{"formula": "monoclinic HfO2", "sg": "P2_1/c", "case": "Y substituting for Hf, charge -1", "xc": "PBEsol", "distance between Y and its 4th closest O neighbour [Å]": 2.26, "spring constant along the line from yttrium to the 4th closest oxygen atom [eV/Å²]": 3.3, "distance between Y and its 5th closest O neighbour [Å]": 2.28, "spring constant along the line from yttrium to the 5th closest oxygen atom [eV/Å²]": 3.1, "distance between Y and its 6th closest O neighbour [Å]": 2.30, "spring constant along the line from yttrium to the 6th closest oxygen atom [eV/Å²]": 2.1}
{"formula": "rutile SnO2", "sg": "P42/mnm", "case": "Y on Sn's site, charge -1", "xc": "PBEsol", "Y–O interatomic distance (2 closest O neighbours) [Å]": 2.18, "force constant k of the Y–O stretch (2 nearest O atoms) [eV/Å²]": 6.3, "interatomic distance r(Y–O) to the 3rd through 6th closest O atoms [Å]": 2.20, "radial force constant per pair for the 3rd to 6th shortest Y–O distances [eV/Å²]": 5.7}
{"formula": "GaInZnO4", "sg": "R3m", "case": "Y substituting for Ga, ordered model, neutral", "xc": "PBEsol", "Y–O interatomic distance (3 closest O neighbours) [Å]": 2.11, "force constant k of the Y–O stretch (3 nearest O atoms) [eV/Å²]": 10.9, "distance between Y and its 4th closest O neighbour [Å]": 2.17, "spring constant along the line from yttrium to the 4th closest oxygen atom [eV/Å²]": 6.6, "distance between Y and its 5th closest O neighbour [Å]": 2.19, "spring constant along the line from yttrium to the 5th closest oxygen atom [eV/Å²]": 6.3}
{"formula": "alpha-Al2O3", "case": "Y substituting for Al, neutral", "xc": "HSE06", "Y–O interatomic distance (3 closest O neighbours) [Å]": 2.05, "force constant k of the Y–O stretch (3 nearest O atoms) [eV/Å²]": 15.3, "interatomic distance r between Y and its 4th–6th closest O atoms [Å]": 2.28, "radial spring constant between yttrium and the 4th to 6th closest oxygen atoms [eV/Å²]": 3.8}